First-principles data

crystal	space group	case	theory	remark	result
amorphous InGaZnO4 (cooled at 270 K/ps)	-	Ga atom (bonded to 4 O; 3.55 Å from the defect) at an O vacancy with one H 2.1 Å away (charge -1; as H on metal; the missing O was bonded to 1 Ga and 3 Zn; the metals nearest to the vacant site are Ga at 1.7 Å, Zn at 1.8 Å, Zn at 2.0 Å, Zn at 2.6 Å and Zn at 2.7 Å)	DFT (r2SCAN)	not checked against measurements; a learned potential made the glass; it may ionize in a larger cell; metals trap two of the electrons, and in HSE06 such forms are almost never as stable as charge +1; includes a lasting rearrangement of the glass; without the cell's charged background, about 0.2 eV higher per unit of positive charge; with the core hole its sign may differ	Ga 1s binding energy shift without final-state effects, relative to the Ga average in the defect-free film -0.06 eV; initial-state Ga 1s core-level binding energy shift relative to the same atom in the defect-free structure -0.04 eV
4H-SiC	P63mc	Mg on Si's site next to Sc on Si's site, 4H polytype, charge +1, spin 2, on the hexagonal site of Si and the quasi-cubic site of Si, about Cs symmetry, nucleus: Si with 4 C at 1.86 to 1.89 Å, 5.98 Å from the atom with the most spin, mean of 2 alike	r2SCAN on HSE06 geometries	the ground state is unsure; the isotropic part lacks core polarization	²⁹Si isotropic hyperfine coupling constant 7.11 MHz; axial component b of the ²⁹Si hyperfine tensor (A∥ = a + 2b) -0.49 MHz
In-Ga-Zn oxide (amorphous, 1:1:4 metal atomic ratio)	-	Zn atom (bonded to 4 O at 1.92 to 1.99 Å), non-defective cell, melt-quench realization 6	HSE06 on r2SCAN geometries	such values missed their lab check; a learned potential made the glass	QCC C_Q for Zn-67 14.5 MHz
NH + O → OH + N, all adsorbed, on Si-terminated HfSi(210) (axes b < c < a)	-	-	RPBE//rev-vdW-DF2	-	transition-state energy relative to the separately adsorbed reactants 1.84 eV
bilayer of GaSe-type GaInSe2 (Se-Ga-In-Se from the bottom) on SnSe2 in AbC AccA stacking	-	atomic planes listed from the bottom, A/B/C for anions, layers strained to share one in-plane unit cell	HSE06 on r2SCAN+rVV10 geometries	not checked against measurements	calculated band gap 1.15 eV
tetragonal strontium titanate	-	Os-for-Ti substitution, μ$_{tot}$(q = +2) = 2 μB, μ$_{tot}$(q = +1) = 3 μB	HISS	depends on the cell's size; may include a distortion of the host itself; this method missed its lab check	(+1/+2) CTL above the VBM 1.46 eV; (+1/+2) CTL below the CBM 2.60 eV
RuOF4 adsorbed on Ru(0001) precovered with 11.8 Si per nm²	-	1.02 nm² cell	rev-vdW-DF2	the surface itself rearranges; an adsorbed state may be short-lived; it may split as it lands; the layer has a lower arrangement that the search missed	Bader net charge Q$_{ads}$ -3.43 e; ΔWF on adsorption 0.96 eV; upper end of the adsorbate's harmonic vibrational spectrum 743 cm^-1
non-crystalline In-Ga oxide of metal composition In:Ga = 1:5	-	Ga atom (bonded to 4 O; 3.57 Å from the defect) at an O vacancy (charge 0; the missing O was bonded to 2 In and 2 Ga; nearest metals Ga at 1.0 Å, Ga at 2.2 Å, In at 2.2 Å, In at 2.8 Å and Ga at 3.2 Å)	LAK on r2SCAN geometries	such values missed their lab check; a learned potential made the glass	nuclear quadrupole coupling constant C_Q of ⁷¹Ga 20.8 MHz
gas-phase dissociative electron attachment e⁻ + AlMe2(hmds) → AlMe2 + hmds⁻	-	hmds: bis(trimethylsilyl)amido	r2SCAN-D4//ωB97X-D3(BJ)	not checked against measurements	thermodynamic threshold (T = 0 K) 2.14 eV
amorphous SiO2 with 4.1 OH per nm²	-	band of the antisymmetric Si-O stretch of O bonded to two Si (one mode per cell) at the reacting site after the step O-H* + SiMe3(NC4H8) → O-SiMe2(NC4H8)* + CH4, 1.5 nm² cell	rev-vdW-DF2	such values missed their lab check in r2SCAN+rVV10; one small patch, and a learned potential made the glass; the product may have lower forms	harmonic wavenumber 1093 cm^-1
Ba/Mo co-substituted Pca2₁ HfO$_{2}$ (Ba on 3.12% of cation sites, Mo on 3.12% of cation sites)	-	fully relaxed Hf$_{30}$BaMoO$_{64}$ supercell, one special quasi-random structure	DFT (r2SCAN)	-	mean static relative permittivity at constant strain 24.9; static k value along the long a-axis at fixed strain 21.2; ε$_{22}$^S (static) 27.4; ε$_{c}$ at fixed strain (static, polar axis) 26.0
gaseous Si(tBu)Cl2	-	name: (tert-butyl)dichlorosilicon	binary-encounter-Bethe (BEB) theory on G0W0 levels//ωB97X-D3(BJ)	not checked against measurements	total electron-impact ionization cross section Q$_{ion}$(70 eV) 21.7 Å²; total electron-impact ionization cross section Q$_{ion}$(100 eV) 20.8 Å²; total electron-impact ionization cross section Q$_{ion}$(200 eV) 16.0 Å²; total electron-impact ionization cross section Q$_{ion}$(500 eV) 9.16 Å²; total electron-impact ionization cross section Q$_{ion}$(1000 eV) 5.49 Å²
N vacancy with 2 H atoms added near the interface between Si$_{2}$N$_{2}$O and Si(001)	-	distance from interface 1 into the Si: 0.2 Å	DFT (r2SCAN)	one site in one model; the passivant doesn't stay bonded at the defect; this method missed its lab check	r(N-H) at charge +1 1.028 angstrom; nitrogen–hydrogen harmonic stretching wavenumber, charge state +1 3345 cm^-1; anharmonic nitrogen-hydrogen stretching wavenumber, charge +1 3194 cm^-1; harmonic ν(N-D) at q = +1 2444 cm^-1; anharmonic N-D stretch wavenumber at charge state +1 2363 cm^-1
the reaction SiH3* → SiH2* + H* on Pt(111)	-	-	harmonic transition-state theory on r2SCAN+rVV10//rev-vdW-DF2	the same calculation in rev-vdW-DF2 missed its lab check on barriers; the saddle is mainly another motion than the bond's breaking	log10 of the forward rate constant in s⁻¹ at 200 °C 12.0; log10 of the forward rate constant in s⁻¹ at 300 °C 12.0; log10 of the forward rate constant in s⁻¹ at 400 °C 12.0; log10 of the reverse rate coefficient in s⁻¹ per surface site at 300 °C, for unit coverages of the reacting species 1.6
antipolar orthorhombic (Pbca) ZrO2 with N on 1.56% of the anion sites and Cl on 1.56% of the anion sites	-	stress-free, Zr32O62NCl cell	DFT (PBEsol)	not checked against measurements	relative energy with respect to the ferroelectric Pca2_1 phase -11.8 meV per formula unit
the transition state of the gas-phase oxidative addition Ir(Me-amd)(CO) + CH3OH → IrH(Me-amd)(CH3O)(CO)	-	singlet path; Me-amd: N,N'-dimethylacetamidinate	ωB97X-D3(BJ)	-	magnitude of the imaginary vibrational frequency 1163 cm^-1; sum of Hirshfeld atomic charges Σq over the fragment from reactant 1 0.08 e